Computed values

AuIn2Sn in I-4m2 by mBEEF (remark: doubtful: it includes the strain energy of another functional's geometry) => enthalpy of formation 0.02 eV per atom